MnScO3 in P63cm by DFT (r2SCAN) => magnetisation with spins free to turn 0.00 T, lead of the lowest order, collinear or not, over parallel spins 112 meV per magnetic atom